Relaxed structures from a DFT study of these cases:
- atomic B on the TiN(100) surface; 1.4 B atoms/nm²
- subsurface interstitial B under the TiN(100) surface; 1.4 B atoms/nm²
- inward diffusion of B at the TiN(100) surface; 1.4 B atoms/nm²
- outward diffusion of B at the TiN(100) surface; 1.4 B atoms/nm²
- the transition state for diffusion of B into the TiN(100) surface; 1.4 B atoms/nm²

They can include metastable forms, forms that only their symmetry keeps from distorting, and reference structures, such as a clean host or a free molecule. Many lattices were held, and may come from another functional. Learned potentials proposed many of the starting structures, and made any amorphous part.

A slab (1 B, 48 N and 48 Ti atoms), relaxed in rev-vdW-DF2 with the first 32 atoms held:
97
Lattice="8.4645 0 0 0 8.4645 0 0 0 24.1" pbc="T T F"
N 0 0 5.5
Ti 2.116 0 5.5
N 4.232 0 5.5
Ti 6.348 0 5.5
Ti 0 2.116 5.5
N 2.116 2.116 5.5
Ti 4.232 2.116 5.5
N 6.348 2.116 5.5
N 0 4.232 5.5
Ti 2.116 4.232 5.5
N 4.232 4.232 5.5
Ti 6.348 4.232 5.5
Ti 0 6.348 5.5
N 2.116 6.348 5.5
Ti 4.232 6.348 5.5
N 6.348 6.348 5.5
Ti 0 0 7.616
N 2.116 0 7.616
Ti 4.232 0 7.616
N 6.348 0 7.616
N 0 2.116 7.616
Ti 2.116 2.116 7.616
N 4.232 2.116 7.616
Ti 6.348 2.116 7.616
Ti 0 4.232 7.616
N 2.116 4.232 7.616
Ti 4.232 4.232 7.616
N 6.348 4.232 7.616
N 0 6.348 7.616
Ti 2.116 6.348 7.616
N 4.232 6.348 7.616
Ti 6.348 6.348 7.616
Ti 2.127 0.011 9.728
Ti 0.031 2.114 9.718
Ti 4.242 2.126 9.727
N 6.367 2.097 9.678
Ti 2.084 4.233 9.718
Ti 6.34 4.223 9.723
N 4.214 4.251 9.678
Ti 8.454 6.337 9.728
N 2.101 6.363 9.741
Ti 4.231 6.38 9.718
N 0.015 8.449 9.741
Ti 6.349 8.432 9.718
N 4.237 0.019 9.753
N 2.136 2.121 9.753
N 8.445 4.227 9.753
N 6.343 6.328 9.753
Ti 6.542 1.921 11.664
Ti 4.037 4.425 11.664
N 2.135 0.019 11.845
N 0.059 2.099 11.837
N 2.056 4.249 11.837
N 8.446 6.329 11.845
N 4.215 6.408 11.837
N 6.365 8.404 11.837
Ti 2.103 2.122 11.891
Ti 0.014 4.227 11.89
Ti 2.09 6.374 11.885
Ti 6.343 6.362 11.89
Ti 0.025 8.438 11.885
Ti 4.238 8.451 11.891
N 4.372 2.256 11.982
N 6.209 4.092 11.983
B 5.291 3.174 12.878
N 6.225 2.24 13.879
N 4.356 4.108 13.879
N 8.455 0.009 14.008
Ti 0.006 2.131 13.969
N 2.06 2.107 14.02
N 0.056 4.241 14.02
Ti 2.108 4.217 13.971
N 2.125 6.339 14.008
Ti 0.007 6.355 13.969
Ti 4.247 6.354 13.969
N 6.357 6.404 14.02
N 4.223 8.408 14.02
Ti 2.109 8.457 13.968
Ti 6.334 8.456 13.97
Ti 4.074 1.958 14.177
Ti 6.506 4.39 14.178
Ti 8.446 0.019 15.988
Ti 2.109 2.12 16.034
Ti 6.315 2.151 15.989
Ti 0.006 4.226 16.035
Ti 4.267 4.199 15.989
Ti 2.135 6.33 15.988
Ti 6.342 6.354 16.035
Ti 4.236 8.457 16.034
N 6.35 0.015 16.156
N 8.449 2.114 16.158
N 2.131 4.234 16.156
N 4.231 6.333 16.158
N 0.024 6.372 16.165
N 2.093 8.441 16.166
N 4.217 2.101 16.271
N 6.364 4.248 16.273

A slab (1 B, 48 N and 48 Ti atoms), relaxed in rev-vdW-DF2 with the first 32 atoms held:
97
Lattice="8.4645 0 0 0 8.4645 0 0 0 24.1" pbc="T T F"
N 0 0 5.5
Ti 2.116 0 5.5
N 4.232 0 5.5
Ti 6.348 0 5.5
Ti 0 2.116 5.5
N 2.116 2.116 5.5
Ti 4.232 2.116 5.5
N 6.348 2.116 5.5
N 0 4.232 5.5
Ti 2.116 4.232 5.5
N 4.232 4.232 5.5
Ti 6.348 4.232 5.5
Ti 0 6.348 5.5
N 2.116 6.348 5.5
Ti 4.232 6.348 5.5
N 6.348 6.348 5.5
Ti 0 0 7.616
N 2.116 0 7.616
Ti 4.232 0 7.616
N 6.348 0 7.616
N 0 2.116 7.616
Ti 2.116 2.116 7.616
N 4.232 2.116 7.616
Ti 6.348 2.116 7.616
Ti 0 4.232 7.616
N 2.116 4.232 7.616
Ti 4.232 4.232 7.616
N 6.348 4.232 7.616
N 0 6.348 7.616
Ti 2.116 6.348 7.616
N 4.232 6.348 7.616
Ti 6.348 6.348 7.616
Ti 6.348 0.01 9.726
N 8.461 0.004 9.741
N 2.112 2.113 9.732
Ti 4.231 2.115 9.743
N 6.346 2.119 9.732
Ti 8.455 2.117 9.726
N 0.005 4.236 9.732
Ti 2.126 4.232 9.726
N 4.235 4.23 9.732
Ti 6.35 4.233 9.743
N 2.12 6.345 9.741
Ti 4.233 6.339 9.726
Ti 0.006 6.354 9.718
N 6.352 6.353 9.732
Ti 2.11 8.459 9.718
N 4.229 8.46 9.732
N 6.336 0.018 11.83
Ti 2.081 2.11 11.843
N 4.206 2.09 11.814
Ti 6.347 2.118 11.825
N 8.447 2.129 11.829
Ti 0.036 4.239 11.843
N 2.134 4.22 11.829
Ti 4.234 4.231 11.825
N 6.375 4.259 11.814
N 4.245 6.331 11.829
N 0.014 6.362 11.82
Ti 6.355 6.384 11.843
Ti 4.226 8.429 11.843
N 2.102 8.451 11.82
Ti 8.45 0.015 11.876
Ti 2.131 6.334 11.876
Ti 4.008 1.892 13.823
Ti 6.573 4.457 13.823
Ti 6.331 0.016 13.945
Ti 8.448 2.134 13.945
Ti 2.133 4.215 13.945
Ti 4.25 6.332 13.945
Ti 0.03 6.378 13.945
Ti 2.087 8.435 13.945
N 8.439 0.026 13.979
N 2.025 2.093 13.99
N 6.229 2.236 14.015
N 4.352 4.113 14.015
N 0.092 4.255 13.99
N 2.142 6.323 13.979
N 6.372 6.44 13.99
N 4.209 8.373 13.99
B 5.29 3.174 14.646
Ti 8.446 0.018 15.963
Ti 2.113 2.107 16.006
Ti 0.003 4.242 16.006
Ti 2.135 6.33 15.963
Ti 6.358 6.351 16.006
Ti 4.223 8.462 16.006
Ti 6.323 2.142 16.133
Ti 4.258 4.207 16.133
N 0.031 6.379 16.117
N 2.086 8.434 16.117
N 6.343 0.009 16.163
N 8.456 2.122 16.163
N 2.125 4.227 16.163
N 4.238 6.34 16.163
N 4.138 2.022 16.358
N 6.443 4.327 16.358
